Compound	Theory	Remark	Minimum energy thermochemically required for the reaction at 0 K [eV]
the gas-phase dissociative electron attachment e⁻ + W(SiMe3)F5 → WF5 + SiMe3⁻	r2SCAN-D4//ωB97X-D3(BJ)	not checked against measurements	1.34
the gas-phase dissociative ionization e⁻ + Ga(OiPr) → Ga⁺ + OiPr + 2 e⁻	B2GP-PLYP-D3(BJ)//ωB97X-D3(BJ)	not checked against measurements	10.20